First-principles data

BPSeS2 (No. 2); the study of doping limits (r2SCAN+rVV10, against HSE06's band edges); p-type doping limit above the valence-band top: -0.33 eV; n-type doping limit below the conduction-band bottom: 0.78 eV
CoNi2OsRh2IrPt3 (No. 99); DFT (r2SCAN); volume: 13.5 Å³/atom
Ag2ZnSiS4 (Pc), P on S's site; the study of a defect (r2SCAN, against HSE06's band edges); defect's formation energy in mid-gap, under the growth that favours it: 1.05 eV
NaHfTaV2Ge2O (P4/nmm), (001) surface; DFT (r2SCAN); surface energy: 0.49 J/m2
Ti3Cd2B4 (No. 71); DFT (r2SCAN); net magnetic moment: 0.00 μB/atom
Mn15O16 (No. 71); r2SCAN+U; formation energy: -1.97 eV/atom
Cu2AlO2 (No. 164), (01-11) surface; DFT (r2SCAN); work function: 5.40 eV
ordered Sb2Te0.5Se2.5 (No. 12); r2SCAN+rVV10; shear modulus: 22 GPa; Young's modulus: 54 GPa
Ta2CdC (No. 164); DFT (r2SCAN); bulk modulus: 173 GPa
Cu2Cd3Ge4S12 (No. 82); DFT (r2SCAN); density: 4.07 g/cm³; energy above competing phases: 31 meV/atom; cohesive energy: 3.43 eV/atom
B1 ZrN; DFT (r2SCAN); density: 7.25 g/cm³; energy above competing phases: 16 meV/atom; cohesive energy: 7.18 eV/atom; states at Fermi level: 0.32 per eV per atom; vs experiment: density 7.3 g/cm³ (cubic, 293 K), cohesive energy 7.48 eV per atom (NaCl type)
TiVSb4 (No. 124), without spin polarization; DFT (r2SCAN); volume: 20.9 Å³/atom
SnSi2O6 (No. 5); hybrid DFT (HSE06); calculated least direct gap: 5.53 eV; calculated band gap with spin-orbit coupling: 5.32 eV
Ni3PdSe2 (Pmma); DFT (r2SCAN); density: 8.58 g/cm³; energy above competing phases: 208 meV/atom; cohesive energy: 3.90 eV/atom; states at Fermi level: 0.76 per eV per atom
Sc4RhSn4 (No. 12); DFT (r2SCAN); volume: 22.4 Å³/atom
K4Ba8SbAs3O4 (No. 6); r2SCAN+rVV10; bulk modulus: 39 GPa